Compound & Space group & System & Functional & Remark & Result \\
\hline
the gas-phase dissociation ZnF2 → ZnF + F & - & - & ωB97M-V//ωB97X-D3(BJ) & not checked against measurements & BDE(0 K) 5.12 eV \\
Mg and Ti co-doped wurtzite AlN (8.33% and 8.33% of cation sites, respectively) & - & biaxially strained (0%) (0001) film, single Al$_{40}$Mg$_4$Ti$_4$N$_{48}$ SQS, coherent polarization reversal through the layered hexagonal phase & DFT (PBEsol) & not checked against measurements & polarization reversal barrier 283.1 meV per formula unit; energy difference between the reversed and initial states at fixed dopant positions 5.4 meV per formula unit; P$_{sp}$ (half the switching charge along c) 127.7 μC cm⁻² \\
amorphous InGaZnO4 of low density (5.53 g/cm³) & - & In atom (bonded to 5 O; 3.38 Å from the defect) at interstitial H (charge -1; as H on metal; nearest metals Zn at 1.6 Å, Zn at 1.7 Å, In at 3.2 Å, In at 3.4 Å and Zn at 3.4 Å) & r2SCAN meta-GGA & such values missed their lab check, which had only other elements; a learned potential made the glass; usually not the lowest form at this charge & ¹¹⁵In C_Q 295 MHz; EFG tensor asymmetry 0.82 \\
dehydrated a-SiO$_2$ (strained, exposed Si sites, 1.4 free OH nm⁻²) & - & C atom (bonded to 2 H, C and Ru, and to Si of the surface) of intact adsorbed (2,4-dimethylpentadienyl)(ethylcyclopentadienyl)ruthenium, areal coverage of 0.69 per square nanometer & PBEsol ΔSCF on r2SCAN+rVV10 geometries & not checked against measurements; one small patch, and a learned potential made the glass; the surface is metastable, as it has a lower form & core-level C 1s binding-energy shift (relative to C bonded to 2 H, C and Ru in gaseous Ru(EtCp)(dmpd)) 1.78 eV \\
gas-phase reaction BCl2(acac) → BCl(acac) + Cl & - & acac: acetylacetonato & PBE0-D3(BJ) & - & B-Cl bond length to the leaving ligand in the reactant 1.838 Å; total Wiberg-Mayer bond index to the leaving ligand 0.96; relaxed bond stiffness (inverse compliance) of the bond being cleaved 220 N/m; Bader charge of the leaving ligand in the reactant -0.71 e; D$_e$ (frozen fragment geometries) 501 kJ mol⁻¹ \\
anatase TiO$_2$ & I4$_1$/amd & Al replacing Ti (Al$_{\mathrm{Ti}}$), charge 0, spin 1/2, about Cs symmetry, nucleus: Ti with 6 O at 1.88 to 2.28 Å, 2.28 Å from the atom with the most spin & PBEsol on HSE06 geometries & a lower, rearranged state exists & A$_{iso}$(⁴⁷Ti) 1.57 MHz; anisotropic HFCC b(⁴⁷Ti) in A∥ = A$_{iso}$ + 2b 0.06 MHz; ⁴⁷Ti quadrupolar coupling constant 23.7 MHz; Voronoi spin population of the atom -0.010 electrons \\
Sr$_2$TiO$_4$ (Ruddlesden-Popper) & - & (001) film clamped to the lattice of SrRuO3, space group I4/mmm, the ideal Ruddlesden-Popper cell's axes a ≤ b & r2SCAN+rVV10 & this method missed its lab check; r2SCAN+rVV10 missed a lab check of how strain shifts anatase's soft mode & ω$_{soft}$ (E ∥ a) 116 cm-1; b-axis soft-mode frequency 116 cm-1; ω$_{soft}$ (E ∥ c) 221 cm-1; fraction of the a-axis ionic permittivity due to the soft mode 0.91; soft-mode fraction of the ionic dielectric constant along b 0.91; fractional soft-mode contribution to ε$_{ion}$ along c 0.29 \\
a-InGaZnO (In:Ga:Zn = 1:4:1) & - & O atom (neighbours Ga at 1.86 Å (which has 4 O), Ga at 1.92 Å (3 O), Ga at 1.92 Å (4 O); 2.67 Å from the defect) at an O vacancy (charge +1; the missing O was bonded to 1 In and 2 Ga; nearest metals In at 1.4 Å, Ga at 1.8 Å, Ga at 3.2 Å, Ga at 3.3 Å and Ga at 3.4 Å) & LAK on r2SCAN geometries & not checked against measurements; a learned potential made the glass; this form is never the stable one in HSE06 & Fermi contact coupling A$_{iso}$ of ¹⁷O -51.6 MHz; ¹⁷O hyperfine tensor eigenvalue closest to zero -40.4 MHz; intermediate-magnitude principal value of the ¹⁷O hyperfine tensor -40.8 MHz; largest-magnitude principal value of the ¹⁷O hyperfine tensor -73.7 MHz \\
F_i in a-In-Ga-O (In:Ga = 1:2) & - & site of a twofold-coordinated fluoride anion at charge -1, F–Ga distances of 1.91 and 2.29 Å, Fermi energy at the conduction band edge, with respect to ½F$_2$ & HISS & a learned potential made the glass; not checked against measurements; one site in one model & energy required to form the defect in charge state -1 -3.96 eV \\
CH$_2$CCHC(CH$_2$)O* → CH$_2$C(O)CHCCH* + H* on Mo(110) & - & - & rev-vdW-DF2 & - & carbon-hydrogen distance in the activated complex (bond being broken) 1.52 Å; magnitude of the imaginary vibrational wavenumber at the saddle point, slab kept rigid 1064 cm-1; net Bader charge of the adsorbate at the transition state -2.06 e; ZPE difference between transition state and initial state -0.14 eV \\
gaseous CoI(CO) & - & name: carbonyliodocobalt & binary-encounter-Bethe (BEB) theory on Hartree-Fock orbitals with an ωB97M-V threshold & not checked against measurements; its ionization threshold is unsure; Hartree-Fock's electronic state may differ from DFT's & maximum total ionisation cross section by electron impact 10.3 Å²; peak position of the electron-impact ionization cross section 70 eV \\
orthorhombic HfO$_2$(100)/amorphous SiO$_2$ stack & - & Si atom (bonded to 4 O at 1.58 to 1.62 Å; 6.0 Å from the defect's centre; 3.4 Å into the amorphous SiO2 from the interface) at interstitial O (charge 0; 6.2 Å into the amorphous SiO2 from the interface) in a stack & PBEsol ΔSCF on HSE06 geometries & atoms' shifts narrowly missed their lab check; one small model of the interface; the frozen core made Si's shifts 12% too large in test molecules & defect-induced shift in the Si 2p binding energy of the same atom 0.00 eV; initial-state Si 2p binding energy shift relative to the same atom in the defect-free structure 0.00 eV; ΔE$_B$^final(Si 2p), screening term only, vs. the same atom without the defect 0.00 eV \\
hydroxylated monoclinic HfO2(-111), with 2.3 terminal OH and 2.3 bridging OH per nm² & - & surface Hf atom (bonded to 7 O; 2.2 Å below the surface's top heavy atom; one of 3 alike) & HSE06 ΔSCF on r2SCAN+rVV10 geometries & its lab check passed, but had no case like this; its calibration, in a metal, may not carry over; less sure for a transition metal in a compound & Hf 4f7/2 binding energy (referenced to the vacuum level, calibrated to one measured line) 21.58 eV \\
single Al atom on freestanding 1H-MoSe$_2$ monolayer with an Se divacancy formed by removing the top and bottom Se atoms of one column & - & - & r2SCAN+rVV10 & not checked against measurements & barrier to cross the sheet from its landing position 1.43 eV; through-sheet diffusion barrier from the deepest site 1.54 eV \\
2H-WS2 (P63/mmc) with Cl on 1% of the S sites (3.7×10²⁰ cm⁻³) & - & bulk layered crystal, periodic array of neutral dopants, at the undoped r2SCAN+rVV10 lattice, no spin-orbit coupling & TASK on r2SCAN+rVV10 geometries & not checked against measurements & computed undoped band-gap energy E$_{g0}$ 1.374 eV \\
amorphous Al$_2$O$_3$ with 7.2 OH/nm² & - & reaction benzotriazole → C6H4N3* + H* (by N-H scission), supercell area of 1.11 nm² & r2SCAN+rVV10 & one patch of a glass that a learned potential made; other bonds change too; the slab has a lower form & r(H–O) for the bond formed, product structure 1.02 Å; r(N–Al) for the bond formed, product structure 2.33 Å \\
gas-phase reaction ScCl3 + H2O → ScCl2(OH) + HCl & - & - & r2SCAN-D4//ωB97M-V & not checked against measurements; the saddle lies below the separated products; the reactants first form a complex; a lower saddle may have been missed; the barrier from the reactants' complex may be much higher & one-step enthalpic barrier at 298 K, measured from the isolated reactants -34.0 kJ mol⁻¹ \\
CH$_3$CH$_2$CH$_2$C adsorbed on the (110) facet of Al$_3$Ti with Al as the terminating layer & - & - & optB88-vdW//rev-vdW-DF2 & the same calculation in rev-vdW-DF2 missed its lab check & formation energy referenced to gas-phase CH$_4$ and H$_2$ 2.91 eV \\
sinoite (Si$_2$N$_2$O) & - & pair made of an O-on-N antisite defect and H in an interstitial position (O$_{\mathrm{N}}$–H$_{\mathrm{i}}$), charge +1, spin 1/2, about C1 symmetry, nucleus: O with 2 Si at 1.60 to 1.65 Å, 2.34 Å from the atom with the most spin & HSE06 hybrid DFT & this charge is never the stable one & ¹⁷O A-tensor eigenvalue of smallest magnitude -21.3 MHz; intermediate-magnitude principal value of the ¹⁷O hyperfine tensor -21.4 MHz; largest-magnitude principal value of the ¹⁷O hyperfine tensor -36.9 MHz; core-polarization contribution to the ¹⁷O isotropic hyperfine coupling constant 3.58 MHz \\
gas-phase Rh(CH$_2$CHCH$_2$)$_3$ + AlH$_3$ ligand-exchange product complex before dissociation into RhH(CH$_2$CHCH$_2$)$_2$ and AlH$_2$(CH$_2$CHCH$_2$) & - & in the singlet electronic state & r2SCAN-D4//ωB97X-D3(BJ) & not checked against measurements & H$_{rel}$ (298 K, separated reactants as zero) -157.0 kJ mol⁻¹ \\
indium nitride InN & - & W in an interstitial position (W$_{\mathrm{i}}$) & r2SCAN with HSE06 band edges & a lower state may be missing; a further charge may be stable; the guest may have taken a host atom's site; this method missed its lab check & most positive stable charge state 6 e \\
Sc substituting for Hf paired with an O vacancy at the 180° domain wall on (010) in polar orthorhombic (Pca2₁) Hf$_{0.5}$Zr$_{0.5}$O$_2$ & - & Pbca-type DW (tetragonal-mode reversal, no polar-layer shift), alternating (001) cation planes, charge state +1, complex at (0, 0, 0) and (0.25, -0.25, 0.25) of the nonpolar parent, 3-coordinate O site, 53 Å² of DW per complex, DW migration with O crossing the cation plane & PBEsol on r2SCAN+rVV10 geometries & not checked against measurements & ΔE‡ for motion of the undefected domain wall, same area of wall 0.729 eV \\
monoclinic (P21/c) Hf0.5Zr0.5O2 with Ca on 3.12% of the cation sites and compensating vacancies on 1.56% of the O sites & - & clamped to the polar phase's (111) plane at +2% biaxial strain, in its own lowest orientation, one quasi-random Zr16Hf15CaO63 cell & r2SCAN+rVV10 & - & calculated density 7.977 g/cm3; effective frequency of the polar lattice vibrations 338 cm-1 \\
Cu & Fm-3m & Pt on Cu's site at the intrinsic stacking fault on (111) & r2SCAN meta-GGA & this method missed its lab check & Δγ per 1% of sites (dilute random solution estimate) 0.3 mJ/m² \\